Calculated properties

FeZnNaO<sub>3</sub> (Cc) by r²SCAN -> formation energy -1.71 eV per atom
Pd<sub>2</sub>Sr<sub>2</sub>O<sub>5</sub> (P2<sub>1</sub>/c) by r²SCAN -> formation energy -1.72 eV per atom
Al<sub>9</sub>Pt<sub>3</sub>Sm (R32) by GGA-PBEsol -> formation energy -0.81 eV per atom
CuTaO3 (P-1) by r²SCAN -> formation energy -2.23 eV per atom
WMn<sub>2</sub>O<sub>7</sub> (P3c1) by r²SCAN+U+rVV10 -> formation energy -1.93 eV per atom
InBi (F-43m) by r²SCAN -> formation energy -0.09 eV per atom
Ba3Ca2O5 (Cm) by r²SCAN -> formation energy -2.85 eV per atom
SnNiSb<sub>2</sub>S<sub>6</sub> (R3) by r²SCAN+rVV10 -> formation energy -0.32 eV per atom
Cr<sub>4</sub>GaNaS<sub>8</sub> (F-43m) by r²SCAN -> formation energy -1.05 eV per atom
ScGe<sub>3</sub>N<sub>5</sub> (P6<sub>3</sub>/m) by r²SCAN -> formation energy -0.56 eV per atom
Ba3WInP4 (P-1) by r²SCAN -> formation energy -0.88 eV per atom
Pd<sub>2</sub>BaSi<sub>2</sub> (I4/mmm) by r²SCAN -> formation energy -0.68 eV per atom
MoNaGeP<sub>3</sub> (P3m1) by r²SCAN+rVV10 -> formation energy -0.37 eV per atom
TiCuS<sub>2</sub> (R3m) by r²SCAN+rVV10 -> formation energy -1.13 eV per atom
FeBSe3 (C2/m) by r²SCAN+rVV10 -> formation energy -0.23 eV per atom
Mg3Al3N5 (P2/m) by HSE -> formation energy -1.15 eV per atom